| formula | space group | case | method | remark | result |
|---|---|---|---|---|---|
| NaScSTe | R3m | R3m order with 50% unlike pairs | DFT-PBE | - | V/N 24.3 Å³/atom |
| ordered Ge0.2Si0.8 | R3m | -2% uniaxial strain along [0001] | GFN1-xTB (tight binding) | - | calculated minimum direct band gap 0.942 eV |
| SnSiO4 | Cmmm | -1.5% biaxial strain in the (001) plane | DFT-PBEsol | - | calculated minimum direct band gap 2.389 eV |
| ordered IrPdGe0.25Si1.75 | Pm | +4.5% shear strain between [010] and [001] | DFT-r2SCAN | - | density of states N(E) averaged over approximately EF ± 0.4 eV 0.214 states/eV per atom; strain-induced change in total energy 7.674 meV/atom; shear stress 3.683 GPa |
| Ga3B3N5P | P3m1 | - | DFT (LDA) | - | calculated band gap 0.00 eV |
| ordered Hf0.75Zr0.25O2 | P-4m2 | - | TPSS | - | me* 1.02 m_0 |
| wurtzite GaP | P63mc | -1% uniaxial strain along [11-20] | GFN1-xTB (tight binding) | - | strain-induced change in total energy 0.748 meV/atom; uniaxial stress (+ tensile, − compressive) -1.078 GPa |
| SnGe2Se3 | Cm | - | HSE06@PBE | - | calculated band gap 0.18 eV |
| Ga4PN3 | P-43m | - | DFT-r2SCAN | - | V/N 13.4 Å³/atom |
| La4S3Te3 | R3m | - | DFT-HSE06 | - | calculated minimum direct band gap 1.535 eV |
| VSnSe4 | P-3m1 | +1.5% biaxial strain in the (0001) plane | PBE+D3(BJ) | - | ε⊥ (normal to the (0001) plane) -1.605 % |
| ScAgSTe | Pmm2 | - | DFT-HSE06 | - | calculated minimum direct band gap 0.924 eV |
| Fe6PtNi | P4/mmm | - | DFT-PBEsol | - | enthalpy of formation 0.01 eV/atom |
| ordered Hf0.75Zr0.25N | Cmmm | at 3 GPa | DFT-PBE | - | density of states N(E) averaged over approximately EF ± 0.2 eV 0.322 states/eV per atom |
| MnGe3Se3Te | P4/mmm | - | DFT-PBEsol | not the ground state | mass density 6.038 g/cc; average nearest-neighbor distance ⟨dNN⟩ 2.782 Å; cell length a 5.613 Å; cell parameter along the c axis 5.564 Å; average nearest-neighbor distance at the 6-coordinate Mn site 2.798 Å |
| NaLaI4 | Pmc21 | - | DFT (LDA) | - | calculated band gap 2.27 eV |